Calculated properties

Compound  Symmetry  Case  Method  Remark  E_vac − E_VBM [eV]
ordered MoS0.5Te1.5  C2/m  two-dimensional crystal, layer number N = 1  rVV10  doubtful  5.33
RbLiZnO2  I-4m2  (100) surface, 7.0-Å-thick slab  r²SCAN+D3(BJ)  -  4.55
Cs2AuCuSe2  C2/m  (010) surface, 8.1-Å-thick slab  HSE06  -  3.43
CsRbTlSb  Imm2  (010) surface, 12.4 Å film  r²SCAN+SOC  -  1.84